{"formula": "AgLaCu", "sg": "P4/nmm", "case": "on the lattice of MgLaCu", "xc": "r2SCAN", "mean density of states in a window of roughly ±0.2 eV centred on EF [states/eV per atom]": 0.810, "free-carrier plasma energy averaged over all directions [eV]": 4.164, "basal-plane Drude plasma energy ħω_p [eV]": 4.685, "ħω_p,c [eV]": 2.847, "directionally averaged resistivity–mean free path product [10⁻¹⁶ Ω m²]": 13.04, "resistivity–mean free path product in the basal plane [10⁻¹⁶ Ω m²]": 10.32}
{"formula": "NbIrCo", "sg": "P63/mmc", "xc": "LDA", "mean density of states in a window of roughly ±0.2 eV centred on EF [states/eV per atom]": 0.761}
{"formula": "Ta4Si2CN", "sg": "P-3m1", "xc": "r2SCAN", "mean density of states in a window of roughly ±0.2 eV centred on EF [states/eV per atom]": 0.299}
{"formula": "TaPd2", "sg": "Immm", "case": "-0.75% biaxial strain in the (100) plane", "xc": "SCAN+rVV10", "mean density of states in a window of roughly ±0.2 eV centred on EF [states/eV per atom]": 0.540, "avg. Fermi velocity vF [10⁵ m/s]": 5.473, "strain energy [meV atom⁻¹]": 1.698, "half-trace of the in-plane stress tensor (compression negative) [GPa]": -2.344}
{"formula": "BaSr2Cd", "sg": "I4/mmm", "case": "on the lattice of BaSr2Zn", "xc": "r2SCAN", "mean density of states in a window of roughly ±0.2 eV centred on EF [states/eV per atom]": 0.904}
{"formula": "CaAl4", "sg": "I4/mmm", "xc": "LDA", "mean density of states in a window of roughly ±0.2 eV centred on EF [states/eV per atom]": 0.341}
{"formula": "PdNi5", "sg": "P-6m2", "xc": "revTPSS", "mean density of states in a window of roughly ±0.2 eV centred on EF [states/eV per atom]": 1.960, "spin polarisation of the electronic states near the Fermi level [%]": -81.72, "maximum local spin moment [Bohr magnetons]": 0.737}
{"formula": "Pt5Zn", "sg": "P4/mmm", "xc": "HSE06", "mean density of states in a window of roughly ±0.2 eV centred on EF [states/eV per atom]": 0.857}
{"formula": "InTe", "sg": "Fm-3m", "xc": "TM", "mean density of states in a window of roughly ±0.2 eV centred on EF [states/eV per atom]": 0.471, "avg. Fermi velocity vF [10⁵ m/s]": 9.736}
{"formula": "MgAuZn", "sg": "Pm", "xc": "AM05", "mean density of states in a window of roughly ±0.2 eV centred on EF [states/eV per atom]": 0.305}
{"formula": "YPd2AlGa2", "sg": "P-3m1", "xc": "LDA", "mean density of states in a window of roughly ±0.2 eV centred on EF [states/eV per atom]": 0.492}
{"formula": "HfZr3Hg2", "sg": "P4mm", "case": "on the lattice of HfZr3Pt2", "xc": "HSE06", "mean density of states in a window of roughly ±0.2 eV centred on EF [states/eV per atom]": 0.626}
{"formula": "Au3In", "sg": "I4/mmm", "xc": "r2SCAN", "mean density of states in a window of roughly ±0.2 eV centred on EF [states/eV per atom]": 0.295, "avg. Fermi velocity vF [10⁵ m/s]": 12.13, "free-carrier plasma energy averaged over all directions [eV]": 8.261, "basal-plane Drude plasma energy ħω_p [eV]": 8.524, "ħω_p,c [eV]": 7.707, "directionally averaged resistivity–mean free path product [10⁻¹⁶ Ω m²]": 9.623}
{"formula": "HfPd3", "sg": "Pm-3m", "xc": "r2SCAN", "remark": "doubtful", "mean density of states in a window of roughly ±0.2 eV centred on EF [states/eV per atom]": 0.194}
{"formula": "Lu2AsBi", "sg": "R-3m", "case": "+2.4% biaxial strain in the (0001) plane", "xc": "HSE06", "mean density of states in a window of roughly ±0.2 eV centred on EF [states/eV per atom]": 0.102, "strain energy [meV atom⁻¹]": 11.16, "half-trace of the in-plane stress tensor (compression negative) [GPa]": 2.738}
{"formula": "Ru4RhPt", "sg": "P-6m2", "xc": "HSE06", "mean density of states in a window of roughly ±0.2 eV centred on EF [states/eV per atom]": 0.841}